First-principles data

We ran B2GP-PLYP-D3(BJ)//ωB97X-D3(BJ) on the gas-phase dissociation GaMe2(SiMe3) → GaMe(SiMe3) + CH3 (remark: not checked against measurements) and found that its bond dissociation energy at 0 K is 3.06 eV. We ran PBE0-D3(BJ)//ωB97X-D3(BJ) on the reaction ReO$_{3}$Cl(g) → ReO$_{3}$(g) + Cl(g) (remark: not checked against measurements) and found that its bond dissociation energy at 0 K is 4.22 eV. We ran B2GP-PLYP-D3(BJ)//ωB97X-D3(BJ) on the gas-phase dissociation SiMeBr → SiMe + Br (remark: not checked against measurements) and found that its bond dissociation energy at 0 K is 3.81 eV. When the gas-phase dissociation Co(MeCp) → Co + MeCp is calculated with ωB97M-V//ωB97X-D3(BJ) (remark: not checked against measurements; unsure, as CCSD(T) disagrees), the bond dissociation energy at 0 K is 2.92 eV. We ran r2SCAN-D4//ωB97X-D3(BJ) on the gas-phase dissociation C2F4 → CF2 + CF2 (parent molecule: tetrafluoroethylene) (remark: not checked against measurements) and found that its bond dissociation energy at 0 K is 3.19 eV. When the gas-phase dissociation ZnMe2(PH3) → ZnMe(PH3) + CH3 is calculated with ωB97M-V//ωB97X-D3(BJ) (remark: not checked against measurements), the bond dissociation energy at 0 K is 3.20 eV. We ran ωB97M-V//ωB97X-D3(BJ) on SiH(NH$_{2}$) → SiH + NH$_{2}$ (gas phase) (remark: not checked against measurements) and found that its bond dissociation energy at 0 K is 4.58 eV. We ran r2SCAN-D4//ωB97X-D3(BJ) on C$_{5}$F$_{10}$O → CF$_{3}$CFC(O)CF$_{3}$ + CF$_{3}$ (gas phase) (parent molecule: perfluoro(3-methyl-2-butanone)) (remark: not checked against measurements) and found that its bond dissociation energy at 0 K is 2.98 eV. When the gas-phase dissociation Ru(acac)2(CO)2 → Ru(acac)(CO)2 + acac (acac: acetylacetonato) is calculated with ωB97M-V//ωB97X-D3(BJ) (remark: not checked against measurements), the bond dissociation energy at 0 K is 3.19 eV. We ran r2SCAN-D4//ωB97X-D3(BJ) on the gas-phase dissociation MgCpH → MgCp + H (remark: not checked against measurements) and found that its bond dissociation energy at 0 K is 2.90 eV. When the gas-phase dissociation MoCl2(NCMe) → MoCl(NCMe) + Cl (NCMe: acetonitrile) is calculated with B2GP-PLYP-D3(BJ)//ωB97X-D3(BJ) (remark: not checked against measurements; a ground state's spin is unsure), the bond dissociation energy at 0 K is 4.36 eV. When the gas-phase dissociation FeH(CO) → FeH + CO is calculated with r2SCAN-D4//ωB97X-D3(BJ) (remark: not checked against measurements), the bond dissociation energy at 0 K is 1.97 eV.